{"compound": "Mg₂CdO₃(10-10) surface", "space_group": "#164", "system": "outermost layer O (out of MgO), subsurface Mg (out of MgO) and CdO", "method": "r²SCAN", "surface energy [J/m^2]": 1.9}
{"compound": "CaMnSn(100) surface", "space_group": "#129", "system": "outermost layer CaMnSn, subsurface CaMnSn", "method": "r²SCAN", "surface energy [J/m^2]": 1.0}
{"compound": "WCo3", "space_group": "Pmmn", "system": "(100) surface, ending in WCo3 over WCo3", "method": "r²SCAN", "surface energy [J/m^2]": 2.7}
{"compound": "LaNiGa₂(131) surface", "space_group": "#65", "system": "outermost layer Ni, subsurface Ga", "method": "r²SCAN", "surface energy [J/m^2]": 1.1}
{"compound": "TbRhIn₅(100) surface", "space_group": "#123", "system": "outermost layer half a layer of In, subsurface TbRhIn₂", "method": "r²SCAN", "surface energy [J/m^2]": 1.0}
{"compound": "Fe2P-type Pd₂Ge(10-10) surface", "system": "outermost layer Pd, subsurface Ge, Pd and Pd₂Ge", "method": "r²SCAN", "surface energy [J/m^2]": 1.4}
{"compound": "NbCoB₂(100) surface", "space_group": "#62", "system": "outermost layer half a layer of Co, subsurface Nb, B, B, B, B, Nb, 2 Co and Nb", "method": "r²SCAN", "surface energy [J/m^2]": 3.3}
{"compound": "Si₂Se(010) surface", "space_group": "#63", "system": "outermost layer Se, subsurface Si", "method": "r2SCAN+rVV10", "surface energy [J/m^2]": 0.1}
{"compound": "Hg4Te2SeS", "space_group": "I-42m", "system": "(102) surface, ending in Hg4Te2SeS over Hg4Te2SeS", "method": "r2SCAN+rVV10", "surface energy [J/m^2]": 0.3}
{"compound": "CoPd₃Cu₂(100) surface", "space_group": "#123", "system": "outermost layer half a layer of CoCu₂, subsurface 3 Pd", "method": "r²SCAN", "surface energy [J/m^2]": 1.8}
{"compound": "PrCrB₄(010) surface", "space_group": "#55", "system": "outermost layer 2 B, subsurface Pr", "method": "r²SCAN", "surface energy [J/m^2]": 2.4}
{"compound": "PaP2", "space_group": "P4/nmm", "system": "(101) surface, ending in P over P and Pa", "method": "r²SCAN", "surface energy [J/m^2]": 1.2}